Simulation summary

r2SCAN with a full core hole gives an O atom (of a hydroxyl; neighbours Zn at 2.03 Å (which has 4 O), Zn at 2.07 Å (5 O), In at 2.35 Å (6 O); H at 0.970 Å; 0.97 Å from the defect) at interstitial H (charge +1; as a hydroxyl; nearest metals In at 2.5 Å, Zn at 2.5 Å, Zn at 2.5 Å, Ga at 2.8 Å and Zn at 3.1 Å) in amorphous InGaZnO₄ (a-InGaZnO₄) (spectrum broadened by 1 eV, photon energies calibrated using the experimental ZnO peak) (remark: not checked against measurements; a learned potential made the glass) a peak absorption cross section at the oxygen K edge (1st peak out of 2) of 1.57 Mb and a σ_abs at O K-edge peak 2 of 2 of 0.80 Mb.

r2SCAN with half a core hole gives an O atom (of a hydroxyl; neighbours Ga at 1.90 Å (which has 4 O), Zn at 2.04 Å (4 O), Zn at 2.26 Å (5 O); H at 1.011 Å; 1.01 Å from the defect) at interstitial H (charge +1; as a hydroxyl; nearest metals Zn at 2.3 Å, Zn at 2.5 Å, Ga at 2.6 Å, Zn at 2.8 Å and Zn at 2.9 Å) in amorphous Ga-Zn oxide (Ga:Zn = 1:2) (1 eV broadening, energy scale calibrated to ZnO's measured peak) (remark: not checked against measurements; a learned potential made the glass) a peak absorption cross section at the oxygen K edge (1st peak out of 3) of 0.91 Mb, a σ_abs at O K-edge peak 2 of 3 of 1.30 Mb and an O K-edge XANES peak cross-section (peak 3 of 3) of 0.48 Mb.

LAK with a full core hole on r2SCAN geometries gives an O atom (neighbours In at 2.06 Å (which has 5 O), Ga at 2.06 Å (5 O), Ga at 2.07 Å (5 O), In at 2.23 Å (6 O)) in amorphous ternary oxide containing indium and gallium in a mole ratio of 1 to 2 (quenched sample no. 5, free of defects, convolved with a 1 eV broadening function, energies calibrated on the observed peak of ZnO) (remark: not checked against measurements; a learned potential made the glass) a peak absorption cross section at the oxygen K edge (1st peak out of 3) of 1.13 Mb, a σ_abs at O K-edge peak 2 of 3 of 0.60 Mb and an O K-edge XANES peak cross-section (peak 3 of 3) of 0.65 Mb.

r2SCAN with a full core hole gives an O atom (neighbours Ga at 1.88 Å (which has 4 O), Zn at 1.93 Å (4 O), Zn at 2.09 Å (4 O), Zn at 2.10 Å (4 O); 1.54 Å from the defect) at an O vacancy (charge +2; the missing O was bonded to 1 Ga and 3 Zn; nearest metals Zn at 1.8 Å, Zn at 2.1 Å, Zn at 2.3 Å, Ga at 2.5 Å and Zn at 3.2 Å) in amorphous ternary oxide containing gallium and zinc in a mole ratio of 1 to 5 (spectrum broadened by 1 eV, photon energies calibrated using the experimental ZnO peak) (remark: not checked against measurements; a learned potential made the glass) a X-ray absorption cross section at the single peak of the oxygen K edge of 1.11 Mb.